First-principles data

| Formula | Space group | Theory | Second-order elastic constant C44 [GPa] | Second-order elastic constant C55 [GPa] | Second-order elastic constant C66 [GPa] |
|---|---|---|---|---|---|
| F4SrZn | Cmc2_1 | DFT (r2SCAN) | 21.3 | 45.5 | 28.0 |